luzonite AlGa$_3$As$_4$ in P$\bar{4}$3m, #215, substitutional oxygen on the arsenic site (O$_\text{As}$), an ordered alloy by DD-RSH-CAM → nearest-neighbour distance d$_{NN}$ of O (neighbour: Al), charge +1 1.83 Å, magnitude of the O displacement from its lattice site for defect charge +1 0.48 Å, nearest-neighbour distance d$_{NN}$ of O (neighbour: Al), charge -1 1.72 Å, magnitude of the O displacement from its lattice site for defect charge -1 0.89 Å